DFT results

1. Be2AlSbTe2 (space group P6_3mc, no. 186): r2SCAN+rVV10 formation enthalpy -0.34 eV per atom
2. RaBaCuScO3Te (space group P4mm, no. 99): HSE06 theoretical direct gap Eg^dir 2.09 eV, theoretical fundamental gap including spin–orbit effects 1.74 eV
3. pyrochlore Y2Ti2O7 (space group Fd-3m): r2SCAN area-weighted mean surface energy from the Wulff construction 1.23 J/m2, flatness of the Wulff polyhedron 1, elongation of the equilibrium morphology 1, equilibrium crystal shape (ECS) sphericity Ψ 0.93, energy of formation of a 5 nm nanocrystal -3.531 eV per atom
4. BiTaMo2O11 (space group R3, no. 146): r2SCAN+rVV10 theoretical density 5.48 g/cm^3, atomisation energy per atom 5.60 eV per atom
5. Sc2Hf5Tl2Al2C4 (space group P-3m1, no. 164): r2SCAN+rVV10 formation enthalpy -0.72 eV per atom
6. La3Si6N11 (space group P4bm, no. 100): DD-RSH-CAM theoretical Eg (DD-RSH-CAM) 4.89 eV
7. Zr4Ni2O (space group Fd-3m): a learned potential, on slabs that it relaxed and DFT didn't mean surface energy γ of the equilibrium morphology (slabs relaxed by ML force field, not by DFT) 2.17 J/m2, fractional contribution of the dominant facet family to the Wulff surface area, using MLFF-relaxed rather than DFT-relaxed slabs 36 %, equilibrium morphology flatness from MLFF-optimised slabs without DFT re-optimisation 1, equilibrium crystal shape (ECS) elongation from MLFF-relaxed slabs without DFT relaxation 1, Wulff shape sphericity (MLIP-relaxed slabs, no DFT relaxation) 0.99
8. (001) Yb3IrC4 surface (space group C2/m, no. 12): r2SCAN+rVV10 γ_surf 1.15 J/m2
9. ScPO4 (space group I4_1/a, no. 88): r2SCAN modulus of rigidity 84 GPa, E 219 GPa
10. (120) Al2SiSe surface (space group Pna2_1, no. 33): r2SCAN γ_surf 0.71 J/m2
11. NbPd3Te (space group Pmmm), (001) surface: r2SCAN (remark: on the second side of (001), next to Te) energy barrier for H2S dissociation from the molecularly adsorbed state (r²SCAN) 1.75 eV, ΔE‡_diss from H2S(g) (r²SCAN) 1.64 eV, r2SCAN dissociative adsorption energy of H2S (adjacent fragments) 1.53 eV, ETS(H2S dissociation, r²SCAN) 1.64 eV
12. Fe2VAl (space group F-43m), neutral Al vacancy: r2SCAN change in net magnetic moment per vacancy 4.7 μB
13. IrCu (space group R-3m, no. 166): r2SCAN formation enthalpy 0.09 eV per atom
14. CsBeSi3P5 (space group C2/c, no. 15): r2SCAN+rVV10 modulus of rigidity 35 GPa, E 87 GPa
15. TlBa2W2ReO12 (space group C2/c): HSE06 theoretical E_gap 3.77 eV
16. LaPaTi2N4 (space group Pmmn, no. 59): r2SCAN compression modulus 197 GPa